Formula & Space group & System & Functional & Result \\
\hline
rhombohedral HoTiTa3C5 & R3m & ISPIN = 1 & DFT-PBE & shear modulus G 191 GPa; tensile modulus 461 GPa \\
tetragonal Mg2ThTe4 & I422 & - & r2SCAN+rVV10 & net magnetic moment μ 0.00 μ_B/atom \\
hexagonal Tl3Hf2Br9 & P63/m & - & rev-vdW-DF2 & mean atomic volume 31.4 Å3/atom \\
ZrBe2 & P6/mmm & compare: mixture & BEEF-vdW & formation energy calculated with the BEEF-vdW functional -0.171 eV per atom; formation energy uncertainty from the BEEF-vdW ensemble 0.037 eV per atom; ensemble uncertainty of the reaction energy for formation from the competing phases 33 meV/atom; fraction of the ensemble in which it is lower in energy than the mixture of competing phases 23 % \\